Mn2AsO6 (P321) / r2SCAN+U (remark: has imaginary modes) / softest phonon mode frequency (negative if unstable) -36 cm⁻¹
ZnSn2O5 (Cmcm) / r2SCAN meta-GGA (remark: has imaginary modes) / softest phonon mode frequency (negative if unstable) -34 cm⁻¹ / ω_max 761 cm⁻¹
InSnF4 (P-1) / r2SCAN meta-GGA (remark: has imaginary modes) / softest phonon mode frequency (negative if unstable) -79 cm⁻¹ / ω_max 564 cm⁻¹ / highest zone-centre LO frequency 564 cm⁻¹
Ca10Si3O12(SO4)3F2 (P-6) / r2SCAN meta-GGA (remark: has imaginary modes) / softest phonon mode frequency (negative if unstable) -27 cm⁻¹ / ω_max 1200 cm⁻¹
Sr3Fe2O5 (Cmmm) / r2SCAN+U (remark: has imaginary modes) / softest phonon mode frequency (negative if unstable) -67 cm⁻¹ / ω_max 617 cm⁻¹ / highest zone-centre LO frequency 598 cm⁻¹
CsSrTaS4 (P2_1/m) / r2SCAN+rVV10 (remark: has imaginary modes) / softest phonon mode frequency (negative if unstable) -40 cm⁻¹ / ω_max 461 cm⁻¹ / highest zone-centre LO frequency 461 cm⁻¹
ZnV3O8 (Cm) / r2SCAN+U (remark: has imaginary modes) / softest phonon mode frequency (negative if unstable) -310 cm⁻¹ / ω_max 1038 cm⁻¹ / highest zone-centre LO frequency 1032 cm⁻¹
Ca2ScWO6 (C2/m) / r2SCAN+U (remark: has imaginary modes) / softest phonon mode frequency (negative if unstable) -108 cm⁻¹ / ω_max 825 cm⁻¹
ZrSe5 (Cmcm) / r2SCAN+rVV10 (remark: has imaginary modes) / softest phonon mode frequency (negative if unstable) -14 cm⁻¹
Ba3La2MoO9 (P-3m1) / r2SCAN meta-GGA (remark: has imaginary modes) / softest phonon mode frequency (negative if unstable) -159 cm⁻¹ / ω_max 814 cm⁻¹
YFeO3 (P63/mmc) / r2SCAN+U (remark: has imaginary modes) / softest phonon mode frequency (negative if unstable) -105 cm⁻¹ / ω_max 720 cm⁻¹
SrYSi4N7 (P6_3mc) / r2SCAN meta-GGA (remark: has imaginary modes) / softest phonon mode frequency (negative if unstable) -56 cm⁻¹ / ω_max 1074 cm⁻¹ / highest zone-centre LO frequency 1074 cm⁻¹
BN (Fmm2) / r2SCAN+rVV10 (remark: has imaginary modes) / softest phonon mode frequency (negative if unstable) -43 cm⁻¹ / ω_max 1622 cm⁻¹ / highest zone-centre LO frequency 1622 cm⁻¹ [expt.: BN (cubic, F-43m): zone-centre LO phonon 1306 cm⁻¹ (298 K, Raman scattering)]
SrCu2(BO3)2 (I4/mcm) / r2SCAN meta-GGA (remark: has imaginary modes) / softest phonon mode frequency (negative if unstable) -25 cm⁻¹ / ω_max 1430 cm⁻¹ / highest zone-centre LO frequency 1408 cm⁻¹
Ag2CrSe2F (Pmmn) / r2SCAN meta-GGA (remark: has imaginary modes) / softest phonon mode frequency (negative if unstable) -37 cm⁻¹
BiFeO3 (Pm) / r2SCAN+U (remark: has imaginary modes) / softest phonon mode frequency (negative if unstable) -65 cm⁻¹ / ω_max 697 cm⁻¹ / highest zone-centre LO frequency 680 cm⁻¹